First-principles data

Compound  Symmetry  System  Theory  Remark  Result
Cu3Au-type Ni₃Sn  -  r2SCAN-relaxed structure  r2SCAN + spin-orbit coupling + Boltzmann transport with a constant relaxation time  the same calculation in r2SCAN missed its lab check on Hall coefficients for a constant mean free path; the mean Hall coefficient's sign depends on the scattering that is assumed  ordinary low-field Hall coefficient RH at 295 K (negative for electrons) -7.41 ×10⁻¹⁰ m³/C
AlMeCl2 adsorbed on Si(100)-(2×1), with one OH and one H on each dimer, and every OH on the same side of the row  -  coverage 0.85 per nm², intact  r2SCAN+rVV10  -  surface preparation energy (distortion to the adsorption geometry) 0.32 eV; distortion energy of the adsorbate, E_dist,ads 0.43 eV; interaction energy between the distorted adsorbate and distorted surface -2.57 eV; nonlocal dispersion contribution to the adsorption energy -0.33 eV
zinc blende BAs  -  substitutional fluorine on the arsenic site, 1E20 defects/cm3, defect charge +1 e, 1 unpaired e⁻, F relaxed away from the ideal site, free-carrier scattering not included  r2SCAN + T-matrix and Boltzmann transport  this method missed its lab check on dopants that give free carriers; leaves out scattering by the defect's spin or reorientation  κL (300 K, defect mass perturbation only) 239 W/(m K); lattice thermal conductivity at room temperature with defect scattering from force-constant changes only 88.5 W/(m K)
TiN(111), with a full layer of O in the places of the next N, and H on one O in three  -  reaction O-[C5H13O2Si]* + Ru(EtCp)2 → O-Ru(EtCp)* + [C5H13O2Si]EtCp (Ru(EtCp)2 = bis(ethylcyclopentadienyl)ruthenium) at a full inhibitor layer of trimethoxy(propyl)silane (bound by Si(nPr)(OMe)3 + H* → SiC5H13O2* + CH4O; 1.8 per nm²), 1.62 nm² cell, gas at 10 Pa  transition-state theory on r2SCAN+rVV10  not checked against measurements; a surface atom is drawn up, over an unknown barrier; from a constrained structure, not a true saddle; other bonds change too; with estimated vibrations  log10 of the attempt frequency for reaction from the adsorbed state in s⁻¹ at 250 °C 13.5; log10 of the forward rate constant from the adsorbed state (s⁻¹) at 250 °C -45.9
step in which adsorbed CH₃OH and adsorbed F react to give adsorbed CH₃O and adsorbed HF on Mo(110)  -  -  RPBE//rev-vdW-DF2  a lower minimum lies just before the saddle  activation energy Ea (reference: reactants adsorbed separately) 0.52 eV
clean Si(001)-2×1 with its top two layers of Ge  -  reaction Si2H6(g) → SiH3* + SiH3* (dissociative adsorption; the two halves go to neighbouring atoms of two dimers in one row) at whichever two nearby dimer atoms give the lowest path (bare Ge and bare Ge), 2.36 nm² surface cell  r2SCAN+rVV10  -  distance between Si and Ge at the transition state, the shorter of two bonds the reaction forms 2.51 Å; TS bond distance Si-Ge, longer of the two bonds formed in the reaction 2.69 Å; transition-state interatomic distance of the Si–Si bond broken in the reaction 2.47 Å; minimum possible magnitude of the imaginary frequency at the saddle point 125 cm⁻¹
beta-Si₃N₄  P6₃/m  substitutional niobium on the silicon site, total magnetization (μB): 2 for q = -1, 1 for q = -2  DD-r2SCAN  such values missed their lab check  Franck–Condon energy EFC in final charge state -1, from the ground-state geometry of initial charge state -2 1.26 eV; Huang–Rhys factor in charge state -1, starting from the geometry of charge state -2 25; effective vibrational energy ħΩ of the charge -1 state along the -1/-2 configuration coordinate 45 meV; Franck–Condon energy EFC in final charge state -2, from the ground-state geometry of initial charge state -1 0.93 eV; Huang–Rhys factor in charge state -2, starting from the geometry of charge state -1 21; effective vibrational energy ħΩ of the charge -2 state along the -1/-2 configuration coordinate 38 meV
bilayer of MoSSe (Se-Mo-S from the bottom) on MoSSe (S-Mo-Se from the bottom) sliding from AbA BcB to AbA CaC stacking  -  stacking notation starts at the bottom, capitals mark anions  optB86b-vdW  not checked against measurements  in-plane lattice parameter a constrained to the monolayer value 3.225 Å; Δ(V_vac,top − V_vac,bottom) 75.8 mV; reversible 2D polarisation P⊥ (half the absolute change in perpendicular dipole moment per unit area) 0.336 pC/m; 2D elastic stiffness constant C11 of the monolayer 127.1 N/m; 2D elastic stiffness constant C12 of the monolayer 28.4 N/m
reaction Ru(Me-amd)* + H* → Ru* + HMe-amd* on Ru(10-11)  -  HMe-amd: N,N'-dimethylacetamidine, Me-amd: N,N'-dimethylacetamidinate  harmonic transition-state theory on r2SCAN+rVV10//rev-vdW-DF2  the same calculation in rev-vdW-DF2 missed its lab check on barriers; the saddle is only one stage's, and another may be higher; DFT didn't follow the whole path  log10 of the site-normalized forward rate constant in s⁻¹ at unit coverages, 200 °C -5.4; log10 of the site-normalized forward rate constant in s⁻¹ at unit coverages, 300 °C -2.1; log10 of the site-normalized forward rate constant in s⁻¹ at unit coverages, 400 °C 0.2; log₁₀(k_−1/s⁻¹), reverse step, per site with θ = 1 for each reacting adsorbate, T = 300 °C 1.4
one Ti atom replacing one Si atom 1.9 Å under the Si-terminated (101̄2) face of NbSi₂  -  -  r2SCAN+rVV10 on rescaled rev-vdW-DF2 geometries  the same calculation in rev-vdW-DF2 missed its lab check on pure metals  reaction energy ΔE for host + Ti(s) → Ti-substituted host + Si(s) 1.00 eV; E_seg (vs. equivalent site 4.1 Å deep, negative when this site is preferred) 0.04 eV
amorphous In-Zn oxide (In:Zn = 1:3)  -  O atom (bonded to 4 Zn; 3.62 Å from the defect) at interstitial H (charge +1; as a hydroxyl; nearest metals Zn at 2.4 Å, Zn at 2.5 Å, Zn at 2.5 Å, Zn at 2.5 Å and In at 2.6 Å)  r2SCAN meta-GGA  not checked against measurements; a learned potential made the glass; without the cell's charged background, about 0.2 eV higher per unit of positive charge; with the core hole its sign may differ  O 1s binding energy shift in the initial-state approximation, relative to the O mean in the pristine film 0.15 eV; O 1s BE shift (initial state only, same atom, defective minus pristine) -0.03 eV
hydrolysis of the Ge–H bond in the germanium cluster model GeH(GeH₃)₂–H in aqueous solution  -  direct reaction in pure water with 3 more waters included explicitly, no intermediate adduct  PBE0-D3(BJ)/SMD//B3LYP-D4  this method missed its lab check; ωB97M-V's barriers for Ge and SiGe are far above those from measured etch rates  Δ‡G at 25 °C (greatest increase from the reactants or any preceding local minimum) 177.6 kJ mol⁻¹; common logarithm of the transition-state theory (TST) rate per bond per second in pure water at 25 °C -18.3
LaRhGe₃  I4mm  r2SCAN-relaxed structure  GGA-PBEsol  -  average Fermi velocity 6.04 ×10⁵ m/s
third transition state in the aqueous cleavage of the Ga-O bond of Ga(OH)2(H2O)-OSi(OH)3 (a cluster model of a silicate of Ga) by F⁻  -  3 further explicit waters, etchant at 1 mol/L, a path on which the metal first binds the new group; at this point: Ga-O breaks  ωB97M-V/SMD//B3LYP-D4  -  WBI of the Ga–O bond to the leaving group 0.13; IAO charge on the central Ga atom 1.36 e; IAO charge on the leaving O -0.89 e
gaseous ZrCpCl⁺  -  doublet, cation of: chloro(cyclopentadienyl)zirconium  ωB97X-D3(BJ)  -  zero point energy (ZPE) 2.324 eV
a-HfO₂/a-Al₂O₃ interface with a nearby oxygen vacancy  -  0.1 Å into the amorphous Al2O3 from interface 1, total charge 0, reaction: the O vacancy + H2 → 2 H on its cations  r2SCAN + transition-state theory with a kT/h prefactor  one path at one site in one model; more than one step, with one saddle converged; a lower spin state wasn't relaxed; not checked against measurements  log10(kf/s⁻¹) with zero-point energy correction at 125 °C 1.2; log10(kf/s⁻¹) with zero-point energy correction at 400 °C 6.2; log10 of the ZPE-corrected reverse rate constant in s⁻¹ at 125 °C -13.5; log10 of the ZPE-corrected reverse rate constant in s⁻¹ at 400 °C -2.5
cubic diamond (C)  -  substitutional potassium impurity, defect density 1e20 cm-3, +1 charge state, 2 unpaired spins, electron-phonon scattering not included  PBEsol (partly with r2SCAN force constants) + T-matrix and Boltzmann transport  the same calculation in r2SCAN missed its lab check on dopants that give free carriers; leaves out scattering by the defect's spin or reorientation; from a small supercell, whose images affect the defect strongly; rough, as it relaxed to another structure than r2SCAN's; that move may be an artifact of one k-point; rough, as its distortion may be an artifact of one k-point  average phonon-defect scattering rate at 4 THz due to force-constant changes only 1.2 ns⁻¹; average phonon-defect scattering rate at 6 THz due to force-constant changes only 8.2 ns⁻¹; average phonon-defect scattering rate at 8 THz due to force-constant changes only 63 ns⁻¹; average phonon-defect scattering rate at 12 THz due to force-constant changes only 240 ns⁻¹; average phonon-defect scattering rate at 16 THz due to force-constant changes only 170 ns⁻¹; average phonon-defect scattering rate at 24 THz due to force-constant changes only 120 ns⁻¹
Zr₂Ni₇  C2/m  DFT-r2SCAN optimised structure, a0 < c0 < b0  LAK + Boltzmann transport with a constant mean free path  the same calculation in r2SCAN missed its lab check  Hall carrier concentration nH at 295 K (from the magnitude of the mean RH) 5.36 ×10²² cm⁻³; 295 K Hall mobility per nm of MFP 0.902 cm²/Vs
loss of neutral PF₃ from gas-phase Cr(PF₃)⁺ to give Cr⁺  -  -  ωB97M-V//ωB97X-D3(BJ)  not checked against measurements  D(0 K) 0.81 eV
the reaction AlH3Cl* → AlH3* + Cl* on Ir(111)  -  -  optB88-vdW//rev-vdW-DF2  the same calculation in rev-vdW-DF2 missed its lab check; a bond is so stretched that an adsorbate may be little more than its pieces; the barrier may be far too high, as the path may not begin at the reactant's lowest pose  forward activation barrier from the adsorbed reactant 1.25 eV
complexation of [Ti(OH)₄(H₂O)₂] by Br⁻ in water that consumes H⁺ and yields [TiBr(OH)₃(H₂O)₂] plus H₂O  -  -  PBE0-D3(BJ)/SMD//B3LYP-D4 with 12 explicit outer waters  not checked against measurements, and ωB97M-V/SMD's mean absolute error on binding constants is 1.8 log units  common logarithm of the reaction equilibrium constant at 25 °C -2.0
the aqueous reaction HCl + Si(OH)3(OSiF(OH)2) → SiFCl(OH)2 + Si(OH)4  -  undissociated molecules at 1 mol/L in pure water, no explicit solvent  ωB97M-V/SMD//B3LYP-D4  checked against only a few measurements  ΔG of reaction (25 °C) 18.6 kJ mol⁻¹; electronic energy change of the reaction 21.7 kJ mol⁻¹
CH₂CH* → CH₂C* + H* on Al/Ni-terminated NiAl(110)  -  -  harmonic transition-state theory on optB88-vdW//rev-vdW-DF2  the same calculation in rev-vdW-DF2 missed its lab check on barriers  base-10 logarithm of the forward reaction rate constant in s⁻¹ at 200 °C 8.3; base-10 logarithm of the forward reaction rate constant in s⁻¹ at 300 °C 9.2; base-10 logarithm of the forward reaction rate constant in s⁻¹ at 400 °C 9.8; log₁₀(k_−1/s⁻¹), reverse step, per site with θ = 1 for each reacting adsorbate, T = 300 °C 8.2
cubic BP  -  B vacancy, charge state -3, free-carrier scattering neglected, defect concentration 1 × 10²⁰ cm⁻³  PBEsol (partly with r2SCAN force constants) + T-matrix and Boltzmann transport  the same calculation in r2SCAN missed its lab check on dopants that give free carriers; from a small supercell, whose images affect the defect strongly; a lower structure may have been missed; this charge state may not be the stable one  κL at 200 K 263 W/(m K); κL at 400 K 124 W/(m K); κL at 600 K 89.1 W/(m K)